formula, space group, case, method, "plasma energy in r2SCAN, with any correction for spin-orbit coupling [eV]"
SrPt₂AuO₆, Cmmm, spin-orbit: if heavy, "the bands' velocities (r2SCAN, with PBEsol's spin-orbit correction)", 1.98